Computed values

Calculations on Cu on Ga's site at the Ga core of the Lomer edge dislocation in GaAs (F-43m) (Burgers vector 1/2⟨110⟩, line along ⟨110⟩, glide plane (001), core structure: 5/7 ring, one defect per 16.0 Å of line) with DFT (r2SCAN) (remark: the crystal between the cell's cores is strongly sheared) yield a distance from Cu to its nearest atom (in the bulk, charge -2) of 2.35 Å and a Löwdin charge of Cu (in the bulk, charge -2) of 0.74 e.

With r2SCAN ΔSCF, we obtain for the C–Ga complex (C_{O}–Ga_{Zr}) in baddeleyite (ZrO₂) (charge +1, on the O site with 3 Zr at 2.05 to 2.16 Å, atom: C with 2 O at 1.43 to 1.44 Å, 1 Ga at 1.89 Å and 1 Zr at 2.40 Å, part of the defect) (remark: such values missed their lab check) an initial-state part of the C 1s shift (relative to interstitial C at charge +4) of -5.60 eV.

With hybrid DFT (HSE06), we obtain for the As–C complex (As_{Si}–Cᵢ) in 4H-SiC (energetically preferred configuration in each charge state) (remark: not checked against measurements) a change in formation energy at a hydrostatic volume change of -1.5% (charge -1, Fermi level at the valence band top) of 313 meV, a change in formation energy at a hydrostatic volume change of +1.5% (charge -1, Fermi level at the valence band top) of -306 meV, a change in formation energy at -2% biaxial strain in the (001) plane (charge -1, Fermi level at the valence band top) of 842 meV, a change in formation energy at +2% biaxial strain in the (001) plane (charge -1, Fermi level at the valence band top) of -1059 meV, a change in formation energy at -1% strain under uniaxial stress along [100] in the most favourable orientation (charge -1, Fermi level at the valence band top) of -57 meV and a change in formation energy at +1% strain under uniaxial stress along [100] in the most favourable orientation (charge -1, Fermi level at the valence band top) of -318 meV.

Calculations on the C–Si complex (C_{O}–Si_{Hf}) in polar orthorhombic HfO₂ (Pca2₁) (charge +1, spin 1/2, on the O site with 4 Hf at a mean 2.18 Å, about C1 symmetry, nucleus: O with 3 Hf at 2.07 to 2.13 Å, 2.67 Å from the atom with the most spin) with DD-PBE0 on HSE06 geometries (remark: the electron may be partly the host's own) yield an isotropic ¹⁷O hyperfine coupling a of -20.8 MHz, an axial ¹⁷O hyperfine coupling b (A∥ = a + 2b) of -4.99 MHz, a quadrupole coupling eQVzz/h of ¹⁷O of 1.76 MHz and a net spin on the atom (in its Voronoi cell) of 0.034 electrons.

Calculations on the reaction Rh(acac)(cod)* → Rh(cyclo[CCH2CH2CHCHCH2CH2CH])(acac)* + H* on Rh(211) precovered with 7.3 CO per nm² (1.78 nm² cell, acac: acetylacetonate, cod: 1,5-cyclooctadiene) with harmonic transition-state theory on r2SCAN+rVV10//rev-vdW-DF2 (remark: the same calculation in rev-vdW-DF2 missed its lab check on clean surfaces' barriers; the slab's lower magnetic state isn't used; may be too fast, as any rise to the separated fragments isn't counted) yield a log10 of the forward rate constant in s⁻¹ (200 °C) of 6.1, a log10 of the forward rate constant in s⁻¹ (300 °C) of 7.2, a log10 of the forward rate constant in s⁻¹ (400 °C) of 8.0 and a log10 of the reaction probability per collision from the gas (300 °C, if the layer doesn't block it) of 0.0.

With hybrid DFT (HSE06), we obtain for an Au-on-Ga substitution in cubic GaP (charge +1, spin 3/2, about Td symmetry, nucleus: Ga with 4 P at 2.36 Å, 9.44 Å from the atom with the most spin, mean of 4 alike) (remark: the ground state is unsure) a net spin on the atom (in its Voronoi cell) of 0.000 electrons.

Calculations on the dissociation of SiHCl₃* into SiHCl₂* and Cl* on the Si-terminated (112) surface of tetragonal MoSi₂ precovered with 16.9 Si/nm² (slab cell with a surface area of 1.24 nm²) with harmonic transition-state theory on RPBE//rev-vdW-DF2 (remark: the layer has a lower arrangement that the search missed; the surface itself rearranges; counts from the reactant's rearranged layer; the top may be too high, as its layer is in a higher form than the reactant's) yield a log10 of the reaction probability per collision from the gas (300 °C) of -12.6.

With optB86b-vdW on r2SCAN geometries, we obtain for an Ag-on-Nb substitution in NbSi₂ (P6₂22) (Δμi ≤ 0 and vacancy E_f ≥ 0 as the only bounds on the rich limits, no limits from other compounds) (remark: not checked against measurements) a solution energy (Nb-rich, Ag from bulk Ag) of 3.65 eV and a solution energy (Si-rich, Ag from bulk Ag) of 2.05 eV.

With LAK on r2SCAN geometries, we obtain for an H atom (neighbours Ga at 1.68 Å (which has 2 O), Ga at 1.85 Å (4 O); nearest O at 2.33 and 2.52 Å) at an O vacancy with one H 2.7 Å away (charge -1; as H on metal; the missing O was bonded to 1 In, 1 Ga and 1 Zn; the metals nearest to the vacant site are In at 1.3 Å, Ga at 1.6 Å, Zn at 2.7 Å, In at 3.1 Å and Ga at 3.4 Å) in InGaZnO₄ (amorphous, quench rate = 270 K/ps) (remark: such values missed their lab check, which had only other elements; a learned potential made the glass; metals trap two of the electrons, and in HSE06 such forms are almost never as stable as charge +1) a quadrupole coupling C_Q of ²H of 0.071 MHz and a field-gradient asymmetry η of 0.11.

Calculations on a surface Si atom (bonded to O and 2 Si, and to Cl of the adsorbate; 1.5 Å below the adsorbate-free surface's top heavy atom) beside reacted SnCl4 (split into Cl3Sn (on Si) and Cl (on Si)) on Si(100)-(2×1):H,OH with one of each on every dimer and all OH along the same edge of the row (coverage 0.85 × 10¹⁴ cm⁻²) with r2SCAN on r2SCAN+rVV10 geometries (remark: the surface is metastable, as it has a lower form; other products may be lower) yield a Bader charge of Si (ground state) of 1.35 e and a Bader charge of Si (with the core hole, counting its charge) of 0.60 e.

Calculations on (Zn, Ti) co-doped layered hexagonal AlN with 8.33% Zn and 8.33% Ti on the cation sites, layers held flat (Al₄₀Zn₄Ti₄N₄₈ SQS supercell, one configuration, coherent with wurtzite (0001) at +2% biaxial strain) with r2SCAN+rVV10 yield an effective coordination number of Al of 3.9, a mean bond length of Al of 1.878 Å, an effective coordination number of Zn of 3.9, a mean bond length of Zn of 1.979 Å, an effective coordination number of Ti of 4.3 and a mean bond length of Ti of 1.928 Å.

With transition-state theory with Eckart tunneling on PW6B95-D3(BJ)//ωB97X-D3(BJ) (ωB97X-V for some structures), we obtain for the gas-phase oxidative addition Ru(cymene) + H2S → RuH(cymene)(SH) (cymene: p-cymene) (remark: the same calculation in ωB97M-V missed its lab check on rates; in ωB97M-V at 300 °C it's limited by collisions, so only an upper bound; needs a change of spin, so may be far slower; overstated, as the saddle lies below the reactants; may be far slower at low pressure) a log10 of the rate constant in cm³ molecule⁻¹ s⁻¹ (100 °C, triplet path, high-pressure limit) of -9.4, a log10 of the rate constant in cm³ molecule⁻¹ s⁻¹ (200 °C, triplet path, high-pressure limit) of -9.3, a log10 of the rate constant in cm³ molecule⁻¹ s⁻¹ (300 °C, triplet path, high-pressure limit) of -9.3 and a log10 of the rate constant in cm³ molecule⁻¹ s⁻¹ (400 °C, triplet path, high-pressure limit) of -9.3.